rVV10 run on Sb3GaSeS3Te2 (Cm) finished: mean nearest-neighbour (NN) separation for selenium = 2.547 Å, mean nearest-neighbour (NN) separation for sulfur = 2.470 Å
HSE06 run on CaAg2SiSe2S2 (C2, monoclinic) finished: mean nearest-neighbour (NN) separation for selenium = 2.282 Å, mean nearest-neighbour (NN) separation for sulfur = 2.127 Å
HSE06 run on Ba2Sr2Ti2Se7S (P1, triclinic) finished: mean nearest-neighbour (NN) separation for selenium = 2.366 Å
r2SCAN+D3(BJ) run on Au2P2SeS3 (P1, triclinic) finished: mean nearest-neighbour (NN) separation for selenium = 2.094 Å
r2SCAN+D3(BJ) run on AuPSeS (P1) finished: mean nearest-neighbour (NN) separation for selenium = 2.241 Å
HSE06 run on Ag2Hg4B2Se3S5 (P1, triclinic) finished: mean nearest-neighbour (NN) separation for selenium = 2.087 Å
r²SCAN run on Ba6ZrSe5S3 (Fmm2, orthorhombic) finished: mean nearest-neighbour (NN) separation for selenium = 2.960 Å
r²SCAN run on LaAlSeS (Pm, monoclinic) finished: mean nearest-neighbour (NN) separation for selenium = 2.563 Å, mean nearest-neighbour (NN) separation for sulfur = 2.424 Å
HSE06 run on Cu2GaBTe2Se2 (C2, monoclinic) finished: mean nearest-neighbour (NN) separation for selenium = 2.092 Å, mean nearest-neighbour (NN) separation for tellurium = 2.274 Å